HfZrO4 [#65], +4.5% [100]/[010] shear strain by DFT (PBE) (remark: without LO-TO splitting) → highest optical phonon frequency at Γ 762 cm-1
TaSbO5 [Cmmm] by DFT (PBEsol) (remark: without LO-TO splitting) → highest optical phonon frequency at Γ 1025 cm-1
rutile TiO2 [P42/mnm], -1.5% biaxial strain in the (001) plane by r2SCAN meta-GGA (remark: without LO-TO splitting) → highest optical phonon frequency at Γ 840 cm-1; vs experiment: unstrained TiO2 (rutile, P42/mnm): highest zone-centre phonon 826 cm⁻¹ (single crystal, B2g mode)
LuCuPF [#160] by PET-MAD-S 1.6 (machine-learned potential) (remark: without LO-TO splitting) → highest optical phonon frequency at Γ 344 cm-1